## SnGaBa₂P in P2₁/m, #11
MS0 results
remark: doubtful: it includes the strain energy of another functional's geometry
ΔH_f: -0.85 eV/atom

## Cu4In3Bi in C2/c
r²SCAN+SOC results
remark: doubtful: it includes the strain energy of another functional's geometry
ΔH_f: 0.04 eV/atom

## Sc₄SrCaO₈ in P3̄1m, #162
MACE-MPA-0 (machine-learned potential) results
ΔH_f: -3.25 eV/atom

## Nb₇Ge in I4/mmm, #139
PBEsol results
ΔH_f: -0.08 eV/atom

## HfZr2TiS8 in C222
PBEsol results
ΔH_f: -1.39 eV/atom

## SnCa₄SiO₈ in Cmmm, #65
vdW-DF2 results
remark: doubtful: it includes the strain energy of another functional's geometry
ΔH_f: -2.82 eV/atom

## Mo₃V₃Sb₂ in R32, #155
RPA@r²SCAN results
ΔH_f: -0.19 eV/atom

## MnFePdNi5 in Amm2
HSE06 results
ΔH_f: -0.29 eV/atom

## Ga₄Pd₃PtSr₂ in P4̄m2, #115
AM05 results
remark: doubtful: it includes the strain energy of another functional's geometry
ΔH_f: -0.74 eV/atom

## TiTa₂O₆ in C2/m, #12, C2/m ordering, 33% unlike pairs
MACE-MPA-0 (machine-learned potential) results
ΔH_f: -2.94 eV/atom

## Hg₄MgSeTe₄ in Imm2, #44
SOGGA results
ΔH_f: -0.24 eV/atom

## Ga₂FeHf in Cmcm, #63
PBEsol results
ΔH_f: -0.39 eV/atom